DFT results

compound	system	theory	remark	result
decomposition step of surface-bound cyclic CCCH2CH2CHCHCHCH2 to cyclic CCCH2CHCHCHCHCH2 plus adsorbed H on Al/Ir-terminated IrAl(110)	-	optB88-vdW//rev-vdW-DF2	the same calculation in rev-vdW-DF2 missed its lab check	forward activation barrier from the adsorbed reactant 0.78 eV
gaseous HfHCl⁺	doublet, cation of: chlorohydridohafnium	ωB97X-D3(BJ)	-	q_Hirshfeld(Hf) 1.11 e; q_Hirshfeld(H) -0.10 e; q_Hirshfeld(Cl) -0.01 e; Hirshfeld N_α − N_β for the Hf atom 0.98; Hirshfeld N_α − N_β for the H atom 0.01; Hirshfeld N_α − N_β for the Cl atom 0.01
layered hexagonal (held flat) AlN with La on 8.33% of the cation sites	clamped to the wurtzite phase's (0001) plane at -1% biaxial strain, one quasi-random Al44La4N48 cell	HSE06 on r²SCAN+rVV10 geometries	not checked against measurements	top of the valence band relative to that in the wurtzite film after aligning at the anion sites 0.38 eV; anion-aligned CBM shift from the wurtzite film -0.06 eV
zircon-type HfSiO4	Al substituting for Si (Al_Si), charge +1, spin 1, about C2 symmetry, nucleus: Hf with 8 O at 2.05 to 2.29 Å, 2.19 Å from the atom with the most spin, mean of 2 alike	PBEsol on HSE06 geometries	a lower, rearranged state exists; not a gapped ground state in this method	net unpaired spin inside the atomic Voronoi polyhedron -0.007 electrons
bare Cu(111) slab	surface Cu atom (bonded to 9 Cu, and to I of the adsorbate; 0.2 Å below the adsorbate-free surface's top heavy atom) beside intact adsorbed IF5, areal coverage of 1.14 per square nanometer	r²SCAN ΔSCF on r²SCAN+rVV10 geometries	its lab check passed, but had no case like this; partly dissociated, with a bond stretched by over 18%	Cu 2p3/2 core-level binding energy relative to E_F (calibrated against one experimental peak) 933.09 eV; XPS chemical shift of Cu 2p3/2 from the substrate component 0.29 eV; initial-state contribution to the Cu 2p3/2 core-level shift relative to the substrate peak 0.20 eV; core-hole screening contribution to the Cu 2p3/2 BE shift relative to the substrate signal 0.09 eV
amorphous InGaZnO4 of low density (5.24 g/cm³)	O atom (bonded to 1 In and 3 Zn; 3.98 Å from the defect) at an O vacancy holding two H (charge +2; as one H on metal and a hydroxyl; the missing O was bonded to 2 Ga and 1 Zn; nearest metals Ga at 1.7 Å, Ga at 1.9 Å, In at 4.0 Å, Ga at 4.0 Å and Zn at 4.2 Å)	r²SCAN	not checked against measurements; a learned potential made the glass; without the cell's charged background, about 0.2 eV higher per unit of positive charge; with the core hole its sign may differ	initial-state O 1s core-level binding energy shift relative to the O average in the defect-free film 0.21 eV; O 1s binding energy shift without final-state effects, relative to the same atom in the absence of the defect 0.08 eV
short-circuited Cu(001)/PbZr0.5Ti0.5O3(001)/Cu(001) capacitor with a tetragonal P4mm film	17 cation planes thick, ending in PbO, ordered alloy, fcc Cu strained to fit the film, single domain	r²SCAN+rVV10	not checked against measurements; an interface reacted	E_⊥ in the film (normal to the film plane, negative if opposing P) -0.2 MV/cm
MoCp2Cl2 adsorbed on Mo(110)	-	optB88-vdW//rev-vdW-DF2	the same calculation in rev-vdW-DF2 missed its lab check on binding energies; some starts fell apart, so it may be short-lived	harmonic Gibbs free energy of adsorption at 10 Pa and 200 °C -1.90 eV; harmonic Gibbs free energy of adsorption at 10 Pa and 300 °C -1.61 eV; harmonic Gibbs free energy of adsorption at 10 Pa and 400 °C -1.33 eV
gas-phase reaction FeCl3 → FeCl2 + Cl	-	PBE0-D3(BJ)	-	Fe-Cl bond length to the leaving ligand in the reactant 2.123 angstrom; Wiberg-Mayer bond order to the leaving group (total) 0.77; relaxed force constant of the bond that breaks 254 N/m; q_Bader(leaving ligand) in the reactant -0.52 e; D_e (frozen fragment geometries) 290 kJ mol⁻¹
(2×1) Si0.5Ge0.5(100) with one chlorine atom chemisorbed on each atom of the surface dimers	etch step (*Ge)(*Si)GeCl2 + Cl2(g) → (*Si)GeCl3 + *GeCl (Cl2 breaking the Ge-Ge back bond; once the site has reacted with 1 Cl2), at the Ge that starts bonded to Cl at 2.18, Cl at 2.27, Si at 2.44 and Ge at 2.52 Å, whose 2.52 Å bond breaks, 1.22 nm² cell	transition-state theory on rev-vdW-DF2//r²SCAN+rVV10	r2SCAN+rVV10 missed its lab check on barriers; a lower path may exist; includes the strain of a crowded layer; one random arrangement of the alloy	log10 of the rate of passage through the TS in s⁻¹ per free site from the gas-phase reactant at 1 Torr and 25 °C -3.0; log10 of the rate of passage through the TS in s⁻¹ per free site from the gas-phase reactant at 1 Torr and 250 °C -0.6; log10 of the rate of passage through the TS in s⁻¹ per free site from the gas-phase reactant at 1 Torr and 600 °C 0.8
gas-phase dissociative ionization e⁻ + C6H5I → C6H4I (SMILES Ic1[c]cccc1) + H⁺ + 2 e⁻	parent molecule: iodobenzene	r²SCAN-D4//ωB97X-D3(BJ)	-	reaction threshold energy from thermochemistry at 0 K 18.19 eV
CaTiO3 in its perovskite form	(110) film clamped to the lattice of SrRuO3, space group Pna21	PBEsol	not checked against measurements	lowest zone-centre optical mode frequency (20-atom cell, LO–TO splitting neglected) 94 cm-1; Gamma-point frequency of the top optical branch (20-atom cell, nonanalytic term omitted) 778 cm-1
gaseous Zr(NMe2)	name: (dimethylamido)zirconium	ωB97M-V//ωB97X-D3(BJ)	a ground state's spin is unsure; an electronic state is unsure	energy of the relaxed anion relative to the anion at the neutral geometry -0.10 eV
short-circuited Ru(0001)/Hf0.5Zr0.5O2(111)/Ru(0001) capacitor with a polar Pca2_1 film	6 cation planes thick, ordered alloy, hcp Ru strained to fit the film, abrupt single-domain model, polarization counted from cubic fluorite, with La in place of all the outermost cations and 1/2 O removed for each outermost cation at its top interface, polarized away from the top interface	TASK on r²SCAN+rVV10 geometries	not checked against measurements	E_⊥ in the film (normal to the film plane, negative if opposing P) -3.3 MV/cm
clean Ru(0001) vs. amorphous HfO2 with 6.7 OH/nm²	initial uptake of HfI4 after the inhibitor acetylacetone (enol) (100 Pa; a layer with a one-molecule gap in each cell wherever it stays), precursor pressure of 10 Pa	transition-state theory on rev-vdW-DF2//r²SCAN+rVV10 (no better than guessing on published processes)	this method missed its lab check on sticking probabilities; first steps on ideal surfaces, not a film's selectivity; one patch of a glass that a learned potential made; this approach missed its lab check on selectivity; uptake on HfO2 is rough; uptake on Ru(0001) may be too high	log10 of the relative uptake rate on Ru(0001) versus HfO2 at 150 °C 7.2; log10 of the relative uptake rate on Ru(0001) versus HfO2 at 250 °C 6.9
gaseous YHCl2⁻	doublet, anion of: dichlorohydridoyttrium	ωB97X-D3(BJ)	-	ZPE correction 0.164 eV
wurtzite GaN with Be on 16.7% of the cation sites and Sn on 16.7% of the cation sites	stress-free, one quasi-random Ga32Be8Sn8N48 cell	HSE06	not checked against measurements	basal-plane static dielectric constant at fixed strain 10.32; ε_zz (static, z ∥ c) at constant strain 11.52
the aqueous cleavage of the Si-As bond of Si(OH)3-AsH2 (a cluster model of arsenic-doped silicon) by F⁻	3 further explicit waters, etchant at 1 mol/L, associative path	r²SCAN-D4/SMD//B3LYP-D4	this method missed its lab check	overall free-energy barrier ΔG‡ (25 °C, largest climb from the reactants or any earlier minimum) 35.8 kJ mol⁻¹; log10 of the reaction rate per bond in 1/s from the Eyring equation at 25 °C with 1 M etchant 6.5
t-ZrO2	Pt substituting for Zr (Pt_Zr)	DD-RSH-CAM	a further charge may be stable	minimum stable charge q_min -4 e
bare Al(111) slab	O atom (in Cl2MoO2; bonded to Mo, and to 3 Al of the surface; one of 2 alike) of reacted MoO2Cl2 (split into ClMo (on Al), 2 × O (on Al) and Cl (on Al)), areal coverage of 0.91 per square nanometer	r²SCAN on r²SCAN+rVV10 geometries	other products may be lower	ground-state q_Bader(O) -1.70 e; Bader charge of O with the core hole (hole charge included) -1.05 e; ΔN_Bader of the adsorbate (core-hole state minus ground state, overestimates charge transfer) 0.51
anatase (TiO2)	Ni substituting for Ti (Ni_Ti), lowest-energy configuration for each charge state	r²SCAN	the supercell may bias an open shell's anisotropy; not checked against measurements	lowest eigenvalue of the elastic dipole tensor in charge state -1, with the Fermi level at the VBM (positive for lattice expansion) -5.2 eV; intermediate principal value of the elastic dipole tensor (positive = expansive) for charge state -1, Fermi level at the VBM 1.2 eV; P_max(q = -1, E_F = E_VBM), largest eigenvalue of the elastic dipole tensor (positive = expansion) 1.2 eV
bare (100) face of TiN	reaction SiMe3(NHSiMe3) → hmds* + H* (by N-H scission, with the H going to the surface's N; SiMe3(NHSiMe3) = hexamethyldisilazane), 1.16 nm² supercell	r²SCAN+rVV10	-	q_B(reacting Ti, TS) from Bader charge analysis 1.89 e; q_B(reacting H, TS) from Bader charge analysis 0.45 e
Si	substitutional Sc (Sc_Si), 0 charge state, S = 1/2, symmetry close to Cs	HSE06	sensitive to the k-mesh	total net spin on scandium atoms 0.18 electrons; total net spin on silicon atoms 0.82 electrons
formation of [Zn(C3H3NS)(H2O)5]²⁺ from [Zn(H2O)6]²⁺ and C3H3NS in aqueous solution with release of H2O	ligand, in any protonation state: thiazole	r²SCAN-D4/SMD//B3LYP-D4 with 12 explicit outer waters	the same calculation in ωB97M-V/SMD missed its lab check; the method's mean absolute error on like measurements is 1.9 log units	log10 K_assoc at T = 25 °C 3.1